Computed values

Calculations on digold trisulfide in No. 43 with r2SCAN (remark: doubtful) yield a formation energy of 0.0 eV per atom.